Computed values

Al(110) on Ag2ZnSiS4(010)
functional: r²SCAN+rVV10 with HSE06 band edges
remark: this method failed a lab check: a barrier's change between two metals on one substrate
electron barrier: 1.09 eV
hole barrier: 1.89 eV

NiTe2(0001)/CaCO3(0001) stack
functional: r²SCAN+rVV10
shortest distance across: 2.84 Å
interface dipole: 0.123 eV

InAsP (31.25% P)/Al0.625Ga0.375P0.3125Sb0.6875 heterojunction grown on InAs0.6875P0.3125(001)
functional: HSE06 + spin-orbit coupling
electron barrier from the first layer into the second: 0.905 eV
hole barrier from the first layer into the second: -0.344 eV
calculated first layer's gap: 0.605 eV
calculated second layer's gap: 1.17 eV

BaCuScS3 in Cmcm
functional: r²SCAN
energy of formation: -1.89 eV/atom

amorphous Al2O3–HfIn interface
functional: r²SCAN with HSE06 band edges
remark: a learned potential made the glass; doubtful
hole barrier: 4.58 eV

P63/mmc InSe(0001) on Fd-3m C(110)
functional: r²SCAN+rVV10
shortest distance across: 3.15 Å

Pm-3m Ti3AlC(100) on Pm-3m BaZrO3(100)
functional: r²SCAN+rVV10 with HSE06 band edges
remark: this method failed a lab check: a barrier's change between two metals on one substrate
electron barrier: 1.08 eV
hole barrier: 3.60 eV

Al(100)/cubic PbTiO3(100) stack
functional: r²SCAN+rVV10
remark: this method failed a lab check: work of separation
work of separation: 1.63 J/m²

CuCl(110)/hexagonal BN(0001) stack
functional: r²SCAN+rVV10
work of separation: 0.150 J/m²
shortest distance across: 2.18 Å
interface dipole: 0.749 eV

CrLa2O6 in C2/c
functional: r²SCAN+rVV10
net moment: 0.00 μB/atom

Cu2GeSe3(010)/Si(110) stack
functional: r²SCAN+rVV10
work of separation: 2.21 J/m²
shortest distance across: 2.23 Å
interface dipole: 0.0685 eV

As(0001)/1L-WSSe (Se side down)
functional: r²SCAN+rVV10 with HSE06 band edges
remark: this method failed a lab check: a barrier's change between two contacts, against spectra
electron barrier: 0.968 eV
hole barrier: 0.962 eV